Calculated properties

HSE06 run on Tl2Pb2Te3 (C2/c) finished: calculated minimum direct energy gap = 1.18 eV, calculated SOC-corrected band gap = 0.63 eV
HSE06 run on Zn2Sn2AsP3 (C2) finished: calculated minimum direct energy gap = 1.40 eV, calculated SOC-corrected band gap = 1.36 eV
HSE06 run on NaSrHfSbO6 (F-43m) finished: calculated minimum direct energy gap = 5.46 eV
HSE06 run on rhombohedral strontium uranate finished: calculated minimum direct energy gap = 3.90 eV
HSE06 run on CdSnSbP (Cc) finished: calculated minimum direct energy gap = 0.59 eV
HSE06 run on CsRb2SiF7 (P4/mbm) finished: calculated minimum direct energy gap = 7.80 eV
HSE06 run on BaV3O6 (Immm) finished: calculated minimum direct energy gap = 0.45 eV
HSE06 run on PbPr2Se4 (I-42d) (remark: 4f levels left out) finished: calculated minimum direct energy gap = 2.41 eV, calculated SOC-corrected band gap = 2.05 eV
HSE06+D3 run on Cd2ZnO3 (Imm2) finished: calculated minimum direct energy gap = 1.28 eV, calculated SOC-corrected band gap = 1.27 eV, ρ = 6.53 g/cm³, energy relative to the most stable decomposition products = 83 meV/atom
HSE06 run on Pb2PtO4 (Pbam) finished: calculated minimum direct energy gap = 1.09 eV
HSE06 run on SrAs2O6 (P-31m) finished: calculated minimum direct energy gap = 5.99 eV, calculated SOC-corrected band gap = 5.72 eV, ρ = 4.96 g/cm³, energy relative to the most stable decomposition products = -80 meV/atom
HSE06 run on Cs3Te2S (P-62m) finished: calculated minimum direct energy gap = 1.72 eV, calculated SOC-corrected band gap = 1.13 eV